DFT results

TlZnCrCl₆ (P312)
functional: r2SCAN+U+rVV10
Tl-site V_zz: -8.06 ×10²¹ V/m²
electric field gradient asymmetry η at the thallium nucleus: 0.00
Zn-site V_zz: 0.41 ×10²¹ V/m²
electric field gradient asymmetry η at the zinc nucleus: 0.02
size of the Zn NMR quadrupolar coupling C_Q: 1.21 MHz
highest NQR transition frequency for Zn: 0.363 MHz

perovskite thulium orthochromite
functional: r2SCAN+U
Cr-site V_zz: 0.86 ×10²¹ V/m²
electric field gradient asymmetry η at the chromium nucleus: 0.31
size of the Cr NMR quadrupolar coupling C_Q: 3.11 MHz
highest NQR transition frequency for Cr: 1.58 MHz

Zn₃CrN₄ (Pmn2₁)
functional: r2SCAN
Cr-site V_zz: 0.61 ×10²¹ V/m²
electric field gradient asymmetry η at the chromium nucleus: 0.83
size of the Cr NMR quadrupolar coupling C_Q: 2.22 MHz
highest NQR transition frequency for Cr: 1.23 MHz

Li₂CeMgSe₄ (P2/m)
functional: r2SCAN
Ce-site V_zz: -5.62 ×10²¹ V/m²
electric field gradient asymmetry η at the cerium nucleus: 0.59
Mg-site V_zz: -0.21 ×10²¹ V/m²
electric field gradient asymmetry η at the magnesium nucleus: 0.83
size of the Mg NMR quadrupolar coupling C_Q: 1.02 MHz
highest NQR transition frequency for Mg: 0.276 MHz